Computed values

r2SCAN+rVV10 run on α-quartz SiO2(0001) (9.7 geminal silanols nm⁻²), band of the antisymmetric Si-O stretch of O bonded to two Si (one mode per cell) at the reacting site after the step O-H* + SiMe3(NMe2) → O-SiMe3* + HNMe2, 1.4 nm² surface cell (remark: such values missed their lab check in r2SCAN+rVV10; the product may have lower forms) finished: harmonic vibrational frequency = 1028 cm^-1, harmonic frequency with H replaced by D = 1028 cm^-1
rev-vdW-DF2 run on hydroxylated monoclinic HfO2(-111), with 2.3 terminal OH and 2.3 bridging OH per nm², band of the C-H stretch of CH2 bonded to C and Ga (mixed with the C-H stretch of CH3 bonded to C; the higher in wavenumber of 2 such; one mode per cell) at the reacting site after the step O-H* + GaEt3 → O-GaEt2* + C2H6, 1.3 nm² cell (remark: such values missed their lab check in r2SCAN+rVV10; the product may have lower forms) finished: harmonic vibrational frequency = 2943 cm^-1
r2SCAN+rVV10 run on otherwise H-covered Si(110), band of the bend of SiH bonded to Ge and two Si (2 modes per cell) at the reacting site after the step Br* + H* → HBr(g) (at two bonded surface atoms (Ge-Br and Ge-H)), 1.3 nm² cell (remark: the product may have lower forms) finished: intensity-weighted centroid of the harmonic frequencies = 614 cm^-1, harmonic frequency with H replaced by D = 454 cm^-1
r2SCAN+rVV10 run on uncovered (111) face of iridium, gain peak (mostly the antisymmetric C-H stretch of CH3 bonded to C; the lower in wavenumber of 2 such) in the infrared difference spectrum (after less before, reacting groups only, field normal to the surface, 20 cm-1 line width) of the step ZnEt2 → ZnEt* + Et*, 1.0 nm² surface cell (remark: such values missed their lab check in r2SCAN+rVV10; noisy force constants; the product may have lower forms) finished: harmonic vibrational frequency = 3022 cm^-1
r2SCAN+rVV10 run on uncovered (0001) face of ruthenium, band of the wag of CH2 bonded to N and Ru (mixed with the rock of CH3 bonded to N; one mode per cell) at the reacting site after the step NMe2* → MeN=CH2* + H* (earlier: NMe2 is adsorbed alone), 1.0 nm² surface cell (remark: such values missed their lab check in r2SCAN+rVV10; the product may have lower forms) finished: harmonic vibrational frequency = 1063 cm^-1
PBEsol at r2SCAN's lattice run on hexagonal La2O3 (P-3m1), interstitial H next to interstitial O, charge +1, at a 6-fold site of O, C1 symmetry, local vibrational mode: the highest of 4, mainly a stretch of O-H finished: harmonic frequency = 3286 cm^-1
rev-vdW-DF2 run on β-Si3N4(0001) with surface densities of 6.0 nm⁻² for NH2 and 6.0 nm⁻² for NH, band of the C-C stretch of CH3 bonded to C (mixed with the antisymmetric Si-N stretch of NH bonded to two Si; the higher in wavenumber of 2 such; one mode per cell) at the reacting site after the step Ru(dmbd)(CO)3 → Ru(dmbd)(CO)2* + CO (dmbd = 2,3-dimethylbutadiene), 1.5 nm² surface cell (remark: such values missed their lab check in r2SCAN+rVV10; the product may have lower forms) finished: harmonic vibrational frequency = 902 cm^-1
HSE06 at r2SCAN's lattice run on wurtzite GaN (P63mc), Be on Ga's site next to P on N's site, charge 0, Cs symmetry, local vibrational mode: the 2nd highest of 6, mostly of atoms other than the defect's Be, in a phonon gap (remark: its lab check passed, but had no case like this) finished: harmonic frequency = 448 cm^-1